BN (F-43m), C on N's site, charge 0, spin 1/2, about C3v symmetry, nucleus: B with 4 N at 1.56 to 1.58 Å, 4.03 Å from the atom with the most spin, mean of 3 alike / HSE06 hybrid DFT (remark: in a test radical the isotropic part was over 25% off the all-electron value) / A(¹¹B) principal value (smallest in magnitude): 1.78 MHz / ¹¹B principal hyperfine component A$_{2}$ (intermediate in magnitude): 2.01 MHz / largest-magnitude principal value of the ¹¹B hyperfine tensor: 7.28 MHz / core spin-polarisation contribution to the ¹¹B Fermi contact term: -1.46 MHz
4H-silicon carbide (P6$_{3}$mc), B on the C site adjacent to B on the C site, 4H polytype, charge -1, spin 1/2, on the quasi-cubic site of C and the quasi-cubic site of C, about Cs symmetry, nucleus: B with 4 Si at 1.92 to 1.96 Å, part of the defect and with the most spin, mean of 2 alike / HSE06 hybrid DFT (remark: in a test radical the isotropic part was over 25% off the all-electron value) / A(¹¹B) principal value (smallest in magnitude): 4.48 MHz / ¹¹B principal hyperfine component A$_{2}$ (intermediate in magnitude): 5.34 MHz / largest-magnitude principal value of the ¹¹B hyperfine tensor: 55.5 MHz / core spin-polarisation contribution to the ¹¹B Fermi contact term: -22.0 MHz
diamond cubic Si (Fd-3m), B on Si's site next to interstitial C, charge 0, spin 1/2, about C2v symmetry, nucleus: B with 1 C at 1.47 Å and 2 Si at 2.04 Å, part of the defect, 1.47 Å from the atom with the most spin / HSE06 hybrid DFT (remark: in a test radical the isotropic part was over 25% off the all-electron value) / A(¹¹B) principal value (smallest in magnitude): -26.7 MHz / ¹¹B principal hyperfine component A$_{2}$ (intermediate in magnitude): -29.7 MHz / largest-magnitude principal value of the ¹¹B hyperfine tensor: -33.4 MHz / core spin-polarisation contribution to the ¹¹B Fermi contact term: 1.77 MHz
beta-silicon nitride, B on the Si site adjacent to B on the Si site, charge -1, spin 1/2, about Cs symmetry, nucleus: B with 4 N at 1.59 to 1.71 Å, part of the defect, 1.71 Å from the atom with the most spin / HSE06 hybrid DFT (remark: in a test radical the isotropic part was over 25% off the all-electron value) / A(¹¹B) principal value (smallest in magnitude): -14.3 MHz / ¹¹B principal hyperfine component A$_{2}$ (intermediate in magnitude): -19.6 MHz / largest-magnitude principal value of the ¹¹B hyperfine tensor: -20.6 MHz / core spin-polarisation contribution to the ¹¹B Fermi contact term: 1.91 MHz
alpha-quartz silicon dioxide, B on the Si site adjacent to B on the Si site, charge -1, spin 1/2, about C1 symmetry, nucleus: B with 4 O at 1.42 to 1.61 Å, part of the defect, 1.61 Å from the atom with the most spin / HSE06 hybrid DFT (remark: in a test radical the isotropic part was over 25% off the all-electron value) / A(¹¹B) principal value (smallest in magnitude): -7.62 MHz / ¹¹B principal hyperfine component A$_{2}$ (intermediate in magnitude): -16.2 MHz / largest-magnitude principal value of the ¹¹B hyperfine tensor: -17.5 MHz / core spin-polarisation contribution to the ¹¹B Fermi contact term: 1.54 MHz
gallium(III) nitride (GaN), B on the Ga site adjacent to B on the Ga site, charge +1, spin 1/2, about C1 symmetry, nucleus: B with 3 N at 1.52 to 1.53 Å, part of the defect, 2.92 Å from the atom with the most spin / HSE06 hybrid DFT (remark: in a test radical the isotropic part was over 25% off the all-electron value) / A(¹¹B) principal value (smallest in magnitude): -0.94 MHz / ¹¹B principal hyperfine component A$_{2}$ (intermediate in magnitude): -1.04 MHz / largest-magnitude principal value of the ¹¹B hyperfine tensor: 1.14 MHz / core spin-polarisation contribution to the ¹¹B Fermi contact term: 0.53 MHz
monoclinic HfO2 (P21/c), B on Hf's site, charge +1, spin 1, about C1 symmetry, nucleus: B with 3 O at 1.36 to 1.40 Å and 1 Hf at 2.55 Å, part of the defect, 3.08 Å from the atom with the most spin / HSE06 hybrid DFT (remark: a lower, rearranged state exists; in a test radical the isotropic part was over 25% off the all-electron value) / A(¹¹B) principal value (smallest in magnitude): -0.13 MHz / ¹¹B principal hyperfine component A$_{2}$ (intermediate in magnitude): 0.43 MHz / largest-magnitude principal value of the ¹¹B hyperfine tensor: -0.83 MHz / core spin-polarisation contribution to the ¹¹B Fermi contact term: 0.06 MHz